Simulation summary

Within DFT (r2SCAN), Ni4GaAl3 [P4/mmm] is found to have a formation enthalpy of -0.60 eV atom⁻¹.
Within r²SCAN+rVV10, NaUS$_3$ [P2$_1$/m] is found to have an average Bader charge of Na of 0.86 e, an average Bader charge of U of 2.17 e and an average Bader charge of S of -1.01 e.